Compound; Space group; Functional; Remark; Formation energy [eV/atom]
intermetallic Ta3Cr2Rh; #123; r2SCAN meta-GGA; -; -0.14
dichromium phosphide (Cr2P); #62; rev-vdW-DF2; doubtful: it includes the strain energy of another functional's geometry; -0.36